First-principles data

compound & symmetry & case & functional & remark & result \\
\hline
hexagonal CoNiPt2 & No. 187 & - & TM & - & net magnetic moment μ 0.84 μB per atom \\
rhombohedral Ba4O3 & No. 166 & at 4 GPa & rev-vdW-DF2 & - & calculated electronic band gap 0.00 eV \\
tetragonal Sc5Ag4Al & No. 123 & - & TM & - & DOS within ~0.2 eV of E_F 0.745 states/eV per atom \\
tetragonal CaOsCoC2 & No. 119 & - & r2SCAN meta-GGA & - & heat of formation 0.06 eV per atom \\
trigonal AgCuF6 & No. 149 & - & DFT (PBEsol) & - & cell volume per atom 12.0 A^3/atom \\
hexagonal La5ZnPb3 & No. 193 & +0.8% biaxial strain in the (0001) plane & r²SCAN+rVV10 & - & cell volume per atom 32.1 A^3/atom \\
hexagonal YSe & No. 186 & - & SevenNet-l3i5 (machine-learned potential) & doubtful: it relaxed to a cell whose proportions differ from the given one's by over 8% & VRH shear modulus G 10.34 GPa; E_VRH 29.08 GPa; energy relative to the rock-salt phase 458.9 meV atom⁻¹; VRH Poisson's ratio 0.407; polycrystalline longitudinal elastic wave velocity v_l 3.849 km s⁻¹; S-wave velocity of the polycrystalline material 1.525 km s⁻¹ \\
triclinic As2S7 & No. 2 & - & PET-OMAD-S+D3(BJ) (machine-learned potential) & - & cell volume per atom 20.3 A^3/atom \\
Fe2Co2Pd3 & R3m & +2.4% biaxial strain in the (0001) plane, other dimensions held & DFT (PBEsol) & - & DOS within ~0.2 eV of E_F 1.057 states/eV per atom; degree of spin polarisation around E_F -66.49 %; max. atomic spin moment m_s 2.912 μB; strain energy 15.91 meV atom⁻¹; average in-plane stress (tensile positive) 7.852 GPa \\
YTi4Mn5 & P4/mmm & - & PET-OMat-S (machine-learned potential) & - & heat of formation -0.12 eV per atom \\
rhombohedral MgCr3VSe8 & No. 160 & - & r2SCAN meta-GGA & doubtful: the gap is so narrow that the bands may be inverted & electron band mass 1.39 m₀ \\
tetragonal NbFeIr2 & No. 123 & - & DFT-LDA & - & net magnetic moment μ 0.15 μB per atom \\
hexagonal LiTaTe2 & No. 194 & - & r2SCAN meta-GGA & - & cell volume per atom 22.8 A^3/atom \\
triclinic C2H6N10O2 & No. 2 & +2% biaxial strain in the (001) plane & rVV10 & doubtful & electron band mass 5.14 m₀ \\
WC-type ZrTe & - & -1.2% uniaxial strain along [11-20] & DFT (PBEsol) & - & DOS within ~0.2 eV of E_F 0.152 states/eV per atom; mean magnitude of the group velocity on the Fermi surface 2.864 10⁵ m/s; strain energy 1.047 meV atom⁻¹; longitudinal stress in uniaxial tension (+) or compression (−) -1.228 GPa \\
rhombohedral Ca2Au3Ga & No. 166 & - & SevenNet-l3i5 (machine-learned potential) & - & heat of formation -0.64 eV per atom \\